DFT results

When NaAgB2S4 [I422, No. 97] is calculated with HSE06@PBE, the calculated energy gap is 2.61 eV.

We ran DFT-PBE on SnGeSb4Te8 [C2/m, No. 12] (-0.8% biaxial strain parallel to (100)) and found that its mean atomic volume is 30.9 Å^3/atom.

We ran DFT-PBEsol on ZrIr3Si3Ge [Pm, No. 6] and found that its ρ_calc is 11.06 g/cm^3, its average nearest-neighbor distance is 2.436 angstrom, its unit cell dimension a is 5.576 angstrom, its unit cell dimension b is 3.797 angstrom, its cell length c is 5.970 angstrom and its cell angle beta (conventional cell) is 101.7 deg.

We ran DFT-PBE on Ba2SrZrTi2O9 [Cmmm] and found that its heat of formation is -3.13 eV/atom.